First-principles data

CaFeO(PO4) (C2/c) by r²SCAN → ρ 3.77 g/cm³, energy relative to competing phases 17 meV per atom, cohesive energy per atom 5.61 eV per atom
FeRhAl2 (I4/mmm) by r²SCAN → ρ 6.81 g/cm³, cohesive energy per atom 5.00 eV per atom, total density of states (TDOS) at E_F 0.225 per eV per atom
lithium dysprosium sulfide (Li3DyS3) (R-3) by r²SCAN → ρ 3.44 g/cm³, energy relative to competing phases 21 meV per atom
YbNiSn (Pnma) by r²SCAN → ρ 9.68 g/cm³, energy relative to competing phases -53 meV per atom, cohesive energy per atom 3.90 eV per atom, total density of states (TDOS) at E_F 1.00 per eV per atom
cerium magnesium rhenium boride (CeMgRe2B8) (Amm2) by r²SCAN → ρ 8.44 g/cm³, energy relative to competing phases 117 meV per atom, cohesive energy per atom 6.25 eV per atom, total density of states (TDOS) at E_F 0.15 per eV per atom
actinium bismuth antimonide (Ac3Bi2Sb) (I4/mmm) by r²SCAN → ρ 8.34 g/cm³, energy relative to competing phases 2 meV per atom, cohesive energy per atom 4.32 eV per atom, total density of states (TDOS) at E_F 0.019 per eV per atom
yttrium nickel borocarbide (I4/mmm) by r²SCAN → ρ 6.18 g/cm³, energy relative to competing phases -29 meV per atom, cohesive energy per atom 6.13 eV per atom, total density of states (TDOS) at E_F 0.55 per eV per atom
mercury telluride (Pnma) by r²SCAN+D4 → ρ 8.14 g/cm³, energy relative to competing phases 80 meV per atom [measured: HgTe (sphalerite, F-43m): density = 8.0855 g/cm³ (298 K, X-ray density)]
cobalt iron fluoride (CoFeF6) (P21/c) by r²SCAN+U → ρ 3.83 g/cm³, energy relative to competing phases 0 meV per atom
niobium oxyphosphate (P4/n) by r²SCAN → ρ 4.00 g/cm³, cohesive energy per atom 6.12 eV per atom
cesium copper chloride (Cs7Cu2Cl11) (Pmm2) by r²SCAN+rVV10 → ρ 3.92 g/cm³, energy relative to competing phases 59 meV per atom, cohesive energy per atom 3.26 eV per atom
L12 MnPd3 (Pm-3m) by GGA-PBE → ρ 10.29 g/cm³, energy relative to competing phases -16 meV per atom, cohesive energy per atom 3.97 eV per atom, total density of states (TDOS) at E_F 1.02 per eV per atom
zirconium niobium iodide (ZrNbI5) (P-1) by r²SCAN+D4 → ρ 5.63 g/cm³, energy relative to competing phases 13 meV per atom
copper magnesium gallium oxide (Cu3Mg2GaO8) (R-3m) by r²SCAN → ρ 5.06 g/cm³, energy relative to competing phases 21 meV per atom, cohesive energy per atom 4.45 eV per atom
strontium lanthanum phosphide (Sr3LaP3) (R3c) by r²SCAN → ρ 4.17 g/cm³, energy relative to competing phases -30 meV per atom, cohesive energy per atom 4.23 eV per atom
AsSb2Te2 (C2/m) by r²SCAN+rVV10 → ρ 6.25 g/cm³, energy relative to competing phases 33 meV per atom, cohesive energy per atom 2.79 eV per atom, total density of states (TDOS) at E_F 0.21 per eV per atom
C2NYZr5 (P3m1) by r²SCAN → ρ 6.07 g/cm³, cohesive energy per atom 6.72 eV per atom, total density of states (TDOS) at E_F 0.55 per eV per atom
AgFSrTe (P4/nmm) by r²SCAN → ρ 6.24 g/cm³, energy relative to competing phases -20 meV per atom, cohesive energy per atom 4.11 eV per atom
AsClO4Th (C2/m) by r²SCAN → ρ 5.59 g/cm³, energy relative to competing phases -57 meV per atom, cohesive energy per atom 5.57 eV per atom
Zr2PTe2 (R-3m) by GGA-PBE → ρ 5.96 g/cm³, energy relative to competing phases -33 meV per atom, cohesive energy per atom 5.28 eV per atom, total density of states (TDOS) at E_F 0.387 per eV per atom
KRh2SiP (Pnma) by r²SCAN+rVV10 → ρ 5.03 g/cm³, energy relative to competing phases 53 meV per atom, cohesive energy per atom 4.90 eV per atom, total density of states (TDOS) at E_F 0.24 per eV per atom
MoO2Cl2·H2O (Pmn21) by r²SCAN+D4 → ρ 2.95 g/cm³, energy relative to competing phases -3 meV per atom
Ar2F6LaMo (Fm-3m) by r²SCAN+U → ρ 4.09 g/cm³, energy relative to competing phases 78 meV per atom
strontium cobalt iron oxide (Sr4Co2Fe2O11) (Fmmm) by r²SCAN+U → ρ 5.41 g/cm³